SiO2 (silica), slab model of the (110) surface, ~12 Å thick, outermost O replaced by S
functional: DFT-LDA
mean distance to the nearest neighbour: 1.634 Å
height between the outermost atoms: 12.52 Å
distance from a replaced site to the nearest atom of the rest of the film: 1.932 Å